Computed values

compound & symmetry & theory & calculated direct gap E$_g$,dir [eV] \\
\hline
GeSiO4 & Cmmm & PBE & 2.716 \\